Computed values

Compound, Case, Functional, Work function [eV]
NiGe, "(10-10) film, about 10 Å thick", r²SCAN, 4.7